{"compound": "freestanding (111)-oriented HfO2 thin film 5 cation layers thick, cut from the ferroelectric orthorhombic Pca2_1 phase", "system": "bulk polarization along c, pristine surfaces", "method": "r2SCAN+rVV10", "remark": "not checked against measurements; the k-mesh can miss a band edge", "Eea relative to the bulk conduction-band edge (positively polarised face) [eV]": 1.31, "electron affinity χ of the negatively poled surface, referenced to the bulk conduction band minimum [eV]": 3.54}